First-principles data

kesterite CZGeS [I-4], Pt substitutional on Zn, sublattice concentration 1/5 by r2SCAN+rVV10 -> net spin moment of the cell 2 μB, largest spin moment on one atom 0.611 μB